Formula  System  Method  Remark  (+2/+1) charge transition level above the VBM of 4H-SiC [eV]
O vacancy with added H and OH near the interface of nitrided SiO2 on the polar faces of 4H-SiC  0.9 Å inside the nitrided a-SiO2 layer from interface 1, the (0001) Si face of 4H-SiC  r2SCAN meta-GGA  one site in one model; a metastable level in HSE06; a lower structure may be missing; its rebonding leaves an atom further out short of a bond; the defect moves or rebonds away from this site; the same calculation in HSE06 missed its lab check  1.88